Task: estimate the PBE0-D3(BJ)//ωB97X-D3(BJ) result for gaseous Mo(O)MeCl⁻ (doublet, anion of: chloro(methyl)oxomolybdenum).
Answer: electronic energy of the quartet relative to the doublet 0.09 eV

Q: What does DFT-r2SCAN give for wurtzite Zn0.67Mg0.33O with Se on 2.08% of the anion sites (stress-free, one quasi-random Zn32Mg16O47Se cell) (remark: not checked against measurements)?
A: The static permittivity perpendicular to c (at fixed strain) is 7.51 and the static permittivity along c (at fixed strain) is 8.58.

Q: What does transition-state theory on HSE06-D3(BJ)//r²SCAN+rVV10 give for bis(cyclopentadienyl)dihydridomolybdenum adsorbed on Si(100) (2×1) reconstructed surface with every dimer atom capped by one H (in-plane cell area 1.18 nm², pressure of the gas 10 Pa) (remark: not checked against measurements)?
A: The log10 of the equilibrium fractional coverage by the intact molecule, ignoring reactions (250 °C) is -7.7.

Task: estimate the ωB97M-V/SMD//B3LYP-D4 result for water-induced silicon–oxygen bond rupture in a cluster model of P2O5–SiO2 glass, Si(OH)3-OPO(OH)2, in aqueous media (associative route in pure H₂O, 3 explicit waters in addition to the reactants) (remark: this method missed its lab check; the change with temperature is unreliable).
Answer: Gibbs energy barrier at 80 °C (largest rise from the reactants or any minimum reached first) 47.7 kJ/mol, log10 of the Eyring rate per bond in s⁻¹ (80 °C, in pure water) 5.8, Gibbs energy barrier at 160 °C (largest rise from the reactants or any minimum reached first) 54.4 kJ/mol and log10 of the Eyring rate per bond in s⁻¹ (160 °C, in pure water) 6.4